First-principles data

| Crystal | Symmetry | Functional | Calculated minimum direct energy gap [eV] |
|---|---|---|---|
| Ga$_2$Tl$_2$S$_3$Se | R3m | HSE06+D3(BJ) | 0.832 |
| strontium metaborate | Cccm | r²SCAN | 5.590 |